When the 81 O atoms in amorphous ternary oxide containing indium and zinc in a mole ratio of 1 to 3 (quenched, defect-free, sample ID 6) is calculated with DFT (r2SCAN) (remark: not checked against measurements; a learned potential made the glass), the initial-state σ(ΔEB) of O 1s across atoms is 0.30 eV, the min. O 1s ΔEB (initial state, vs. mean) is -0.73 eV and the highest initial-state O 1s binding energy minus the mean for the same atoms is 0.81 eV. We ran DFT (r2SCAN) on the 108 O atoms in amorphous ternary oxide containing indium and gallium in a mole ratio of 1 to 2 (quenched, defect-free, sample ID 5) (remark: not checked against measurements; a learned potential made the glass) and found that its initial-state σ(ΔEB) of O 1s across atoms is 0.32 eV, its min. O 1s ΔEB (initial state, vs. mean) is -0.89 eV and its highest initial-state O 1s binding energy minus the mean for the same atoms is 0.81 eV.